{"formula": "cubic Al2Nb3C", "sg": "P4132, no. 213", "case": "Zn-for-Al substitution (Zn_Al), on 1 of 8 sublattice sites", "xc": "r²SCAN+D3(BJ)-ATM+SOC", "ΔE_sub [eV]": 0.36}
{"formula": "tetragonal AgRhMg5", "sg": "P4/mmm, no. 123", "case": "Ni-for-Rh substitution (Ni_Rh), on 1 of 4 sublattice sites", "xc": "SevenNet-l3i5 (machine-learned potential)", "ΔE_sub [eV]": 1.00}